DFT results

Task: estimate the r2SCAN+rVV10 result for a HfO2(100) thin-film capacitor (tetragonal P42/nmc polymorph) with N-terminated TiN(111) electrodes at zero bias (short circuit) (8 cation planes thick, clamped to the polar phase's lattice, pseudocubic indices, fourfold axis in the plane along the polar phase's long axis, rock-salt TiN strained to fit the film, abrupt single-domain model, at the narrower of its two interfaces) (remark: not checked against measurements; an electrode reconstructed; the film reconstructed here).
Answer: number of contacts per unit area between film Hf and electrode Ti atoms 14.0 per nm², shortest contact distance between film Hf and electrode Ti atoms 2.96 Å and mean interfacial bond length between film Hf and electrode Ti 3.46 Å